Computed values

Within DFT (r2SCAN), RuAgSn4 in I4/mcm is found to have a Fermi-level DOS including spin-orbit effects of 0.40 per eV per atom.
Within r2SCAN+rVV10, K2TlCdBr6 in P21/c is found to have a Fermi-level DOS including spin-orbit effects of 0.38 per eV per atom.
Within DFT (r2SCAN), V2WMo in Fm-3m is found to have a Fermi-level DOS including spin-orbit effects of 0.72 per eV per atom.
Ba3Ag3Au2 in Cmcm was studied in DFT (r2SCAN), where its Fermi-level DOS including spin-orbit effects equals 0.46 per eV per atom.
Hf4Ir3Cu in Pmm2 was studied in DFT (r2SCAN), where its Fermi-level DOS including spin-orbit effects equals 0.52 per eV per atom and its atomization energy per atom with SOC equals 6.72 eV atom⁻¹.
SrRh4Sb12 in Im-3 was studied in DFT (r2SCAN), where its Fermi-level DOS including spin-orbit effects equals 0.49 per eV per atom.
Within DFT (r2SCAN), Ca2Ni3RhSn4 in P-4m2 is found to have a Fermi-level DOS including spin-orbit effects of 0.49 per eV per atom.
Within DFT (r2SCAN), Hf2Ag in I4/mmm is found to have a Fermi-level DOS including spin-orbit effects of 0.37 per eV per atom.
Ca2MgSbO6 in P21/c was studied in DFT (r2SCAN), where its Fermi-level DOS including spin-orbit effects equals 0.45 per eV per atom.
Pt3Cd in Pm-3m was studied in DFT (r2SCAN), where its Fermi-level DOS including spin-orbit effects equals 0.88 per eV per atom.
Zr2NbIr9 in P4/mmm was studied in DFT (r2SCAN), where its Fermi-level DOS including spin-orbit effects equals 0.53 per eV per atom and its atomization energy per atom with SOC equals 7.01 eV atom⁻¹.
AuSb2O6 in P42/mnm was studied in DFT (r2SCAN), where its Fermi-level DOS including spin-orbit effects equals 0.19 per eV per atom.
Within DFT (r2SCAN), Ni2RhPt8 in C2/m is found to have a Fermi-level DOS including spin-orbit effects of 1.14 per eV per atom and an atomization energy per atom with SOC of 5.11 eV atom⁻¹.
Pt3BBi in C2/m was studied in DFT (r2SCAN), where its Fermi-level DOS including spin-orbit effects equals 0.42 per eV per atom.
Within DFT (r2SCAN), Sr2AuSn in P4/mmm is found to have a Fermi-level DOS including spin-orbit effects of 0.45 per eV per atom.
CaIr2Si in I41/amd was studied in DFT (r2SCAN), where its Fermi-level DOS including spin-orbit effects equals 0.36 per eV per atom and its atomization energy per atom with SOC equals 5.69 eV atom⁻¹.